DFT results

Crystal; Symmetry; System; Method; Volume [Å³/atom]
Ge4RuP4; P1, no. 1; -1.5% biaxial strain in the (001) plane; PET-MAD-S 1.6 (machine-learned potential); 17.9